formula; space group; functional; result
In3Sn4Bi; Pmn2_1; r2SCAN meta-GGA; "intraband plasma frequency 5.13 eV; vF,rms 8.17 ×10⁵ m/s; figure of merit ρ0λ 16.3 ×10⁻¹⁶ Ω m²; plasma frequency along the direction where it is lowest 4.82 eV; maximum Drude plasma frequency 5.63 eV; figure of merit ρλ along the optimal transport axis 13.5 ×10⁻¹⁶ Ω m²"
LiCe2CuO2Te2; P-4m2; r2SCAN meta-GGA; "distance between the nearest cerium and oxygen atoms 2.38 Å; distance between the nearest copper and tellurium atoms 2.67 Å; distance between the nearest lithium and tellurium atoms 2.67 Å"
Rb2In2As2O7; P-3m1; r2SCAN meta-GGA; average electron effective mass 0.96 m_0
scheelite-type RbTcO4; -; r2SCAN meta-GGA; "zz component of the Rb electric-field-gradient tensor in its principal axis system -1.65 ×10²¹ V/m²; asymmetry parameter of the electric field gradient at Rb 0.00; abs(CQ) for Rb 5.32 MHz; highest pure quadrupole resonance frequency of rubidium 2.66 MHz; zz component of the Tc electric-field-gradient tensor in its principal axis system 1.10 ×10²¹ V/m²; asymmetry parameter of the electric field gradient at Tc 0.00"
CuZnAs2O7; P2_1/c; r2SCAN+U; cell volume per atom 12.1 Å3/atom
Sr2MnTeO6; P21/c; r2SCAN+U shifted to the HSE06 gap; "n∞ 1.96; high-frequency dielectric constant 3.85; refractive index at 589 nm 2.01; zero-frequency electronic birefringence Δn(0) 0.012; birefringence Δn at 589 nm 0.014; direct absorption onset at α = 1 μm⁻¹ 3.49 eV"
Fr2MnH5; I4mm; r2SCAN shifted to the HSE06 gap; "direct absorption onset at α = 1 μm⁻¹ 3.23 eV; calculated E_onset − Eg 0.16 eV; direct absorption onset at α = 10 μm⁻¹ 3.33 eV; direct-transition absorption coefficient α(589 nm) 0.00 per μm; photovoltaic efficiency limit of a 0.5 μm film from direct optical transitions 2.2 %"
LaAgSb; P6_3/mmc; r2SCAN+rVV10; "interband contribution to ε2 at 0.5 eV 4.6; interband contribution to ε2 at 0.75 eV 7.7; interband contribution to ε2 at 1 eV 14; interband contribution to ε2 at 1.25 eV 12; interband contribution to ε2 at 1.5 eV 16; interband contribution to ε2 at 2 eV 21"